Computed values

## kyanite (Al2SiO5), interstitial N
the study of a defect (r²SCAN, against HSE06's band edges) results
defect formation energy (DFE) with E_F at the center of the band gap, under defect-favoring growth conditions: 6.72 eV
interstitial formation energy at mid-gap (elemental reference): 5.69 eV

## TiSi2O6 in C2/c, Sn on the Ti site
the study of a defect (r²SCAN, against HSE06's band edges, with one trapped carrier's self-interaction removed) results
defect formation energy (DFE) with E_F at the center of the band gap, under defect-favoring growth conditions: 0.24 eV
E_form (lowest-energy defect site, midgap E_F, growth conditions favouring the defect): 0.24 eV

## NiSi64 in R-3m, Cu on the Ni site
the study of a defect (r²SCAN, against HSE06's band edges) results
defect formation energy (DFE) with E_F at the center of the band gap, under defect-favoring growth conditions: -0.15 eV

## AgCuHgSnTe4 in I-4, interstitial Li
the study of a defect (r²SCAN, against HSE06's band edges) results
defect formation energy (DFE) with E_F at the center of the band gap, under defect-favoring growth conditions: 0.25 eV
interstitial formation energy at mid-gap (elemental reference): -1.43 eV